Simulation summary

* Ti$_3$P in P4$_2$/n, no. 86, (130) slab: DFT (r2SCAN) surface energy γ 2.1 J/m^2
* Al(100) [Fm-3m]/CaS(100) [Fm-3m] interface: r²SCAN+rVV10 with HSE06 band edges (remark: this method failed a lab check: a barrier's change between two metals on one substrate) Schottky barrier Φ$_n$ 0.699 eV, Schottky barrier Φ$_p$ 2.70 eV
* monolayer arsenene on NbS2: r²SCAN+rVV10 unrelaxed work of separation W$_{sep}$ 0.299 J/m^2, out-of-plane spacing between the 2D layer and the electrode 3.22 Å, work function Φ of the contact 6.27 eV, shift of the vacuum level caused by the 2D overlayer -0.818 eV
* W(111)/1L MoTe$_2$ junction: r²SCAN+rVV10 unrelaxed work of separation W$_{sep}$ 1.67 J/m^2, out-of-plane spacing between the 2D layer and the electrode 2.16 Å, work function Φ of the contact 4.20 eV, shift of the vacuum level caused by the 2D overlayer 0.0359 eV
* V4CN in P-3m1: r²SCAN+rVV10 mean atomic volume 11 Å^3/atom
* ZrO$_2$(100) [P4$_2$/nmc] deposited on GaN(110) [F-43m]: r²SCAN+rVV10 W$_{sep}$ 1.79 J/m^2, shortest interatomic distance across the interface 1.88 Å, potential step due to the interface dipole -1.06 eV
* LiPd(10-11) [P-6m2]/AlGaN$_2$(010) [Pmc2$_1$] [wurtzite (10-10)] interface: r²SCAN+rVV10 with HSE06 band edges (remark: this method failed a lab check: a barrier's change between two metals on one substrate) Schottky barrier Φ$_n$ 2.15 eV, Schottky barrier Φ$_p$ 2.24 eV
* Zr$_3$GeO$_8$(001) [I-42m] covered by KAlF$_4$(001) [P4/mbm]: r²SCAN+rVV10 with HSE06 band edges E$_v$(KAlF$_4$) - E$_v$(Zr$_3$GeO$_8$) -0.148 eV, E$_c$(KAlF$_4$) - E$_c$(Zr$_3$GeO$_8$) 3.83 eV
* Mg$_3$Cu$_2$S$_4$ in R-3m, no. 166, partner: Ag(001): r²SCAN+rVV10 work of adhesion to Ag(001) (r2SCAN+rVV10) 0.79 J/m^2, wetting ratio with the silver (001) surface calculated using r2SCAN with the rVV10 van der Waals correction 0.31, γ$_{int}$ with Ag(001) (r²SCAN+rVV10) 1.07 J/m^2
* La$_4$Ti$_3$O$_{12}$(0001) [R-3] covered by SnO$_2$(101) [P4$_2$/mnm]: r²SCAN+rVV10 with HSE06 band edges E$_v$(SnO$_2$) - E$_v$(La$_4$Ti$_3$O$_{12}$) -0.147 eV, E$_c$(SnO$_2$) - E$_c$(La$_4$Ti$_3$O$_{12}$) -1.79 eV
* CuYO$_3$ in Pbcm, no. 57: r²SCAN+U mean atomic volume 12 Å^3/atom
* CsS(011) [Immm] covered by SrO(100) [Fm-3m]: r²SCAN+rVV10 with HSE06 band edges E$_v$(SrO) - E$_v$(CsS) -0.439 eV, E$_c$(SrO) - E$_c$(CsS) 1.63 eV
* CaHI(001) [P4/nmm] covered by KZnF$_3$(100) [Pm-3m]: r²SCAN+rVV10 with HSE06 band edges E$_v$(KZnF$_3$) - E$_v$(CaHI) -0.958 eV, E$_c$(KZnF$_3$) - E$_c$(CaHI) 1.51 eV
* Ti$_3$PbCa$_4$O$_{12}$ in P2$_1$, no. 4: DFT (r2SCAN) G 83 GPa, elastic modulus 211 GPa
* CdAs$_2$ in I4$_1$22, no. 98: r²SCAN+rVV10 net spin moment 0.0 μB per atom
* Cr(110) on ZrO2(210) (polar orthorhombic hafnia structure): r²SCAN+rVV10 vertical distance across the interface 1.49 Å